DFT results

Task: estimate the AFQMC on cohesion (against r2SCAN) result for MgCdO2 [R-3m].
Answer: auxiliary-field quantum Monte Carlo correction to the cohesive energy -0.04 eV per atom

Q: What does r2SCAN give for LiAgI$_{2}$ [#156]?
A: The formation energy is -0.85 eV per atom.

Task: estimate the r2SCAN result for the (110) surface of LaMoO4 [C2/c].
Answer: surface formation energy 0.89 J/m²

Task: estimate the r2SCAN+U result for NaMnIO$_{6}$ [#149] (remark: the magnetic order is undecided).
Answer: maximum on-site magnetic moment 2.62 Bohr magnetons, magnetisation μ$_{0M}$ 0.31 T and E(lowest non-FM order) − E(FM) 0.0 meV per magnetic atom

Task: estimate the r2SCAN result for Ti$_{3}$O$_{4}$ [#139].
Answer: formation energy -3.02 eV per atom

Q: What does HSE06 give for NaYBeF6 [P21/m]?
A: The calculated lowest direct bandgap is 9.32 eV.

Task: estimate the r2SCAN+rVV10 result for arsenic [#217].
Answer: calculated electronic band gap 2.36 eV
Experiment gives As (amorphous) a band gap of 1.18 eV (300 K).

Task: estimate the r2SCAN result for the ZrNi$_{4}$As$_{2}$ (110) surface [#136].
Answer: surface formation energy 1.63 J/m²

Task: estimate the r2SCAN result for Ti2Ge [I4/mcm].
Answer: magnetization M 0.00 Bohr magnetons per atom

Task: estimate the r2SCAN result for the (10-10) surface of SrCu6As4 [P-6m2].
Answer: surface formation energy 0.50 J/m²

Q: What does PBEsol give for the Ta$_{2}$CrB$_{2}$ (110) surface [#127] (spin-unpolarized)?
A: The surface formation energy is 4.01 J/m².

Q: What does r2SCAN give for the NaSr$_{3}$SbO$_{6}$ (11-20) surface [#167]?
A: The surface formation energy is 1.02 J/m².

Task: estimate the r2SCAN result for Sc$_{6}$Fe$_{2}$In [#71].
Answer: magnetization M 0.15 Bohr magnetons per atom

Q: What does r2SCAN give for Fe$_{4}$Ni$_{5}$ [#139]?
A: The bulk modulus K is 198 GPa.

Q: What does r2SCAN give for Hf5AgSb3 [P63/mcm] (no spin)?
A: The cell volume per atom is 20.7 Å³ per atom.

Task: estimate the r2SCAN+rVV10 result for the fluorophenol (012) surface [#4].
Answer: surface formation energy 0.16 J/m²